- intermetallic Y₂RhSn in P2₁/m: r²SCAN interband part of Im ε(ω) at a photon energy of 3 eV 12, interband part of Im ε(ω) at a photon energy of 5 eV 6.9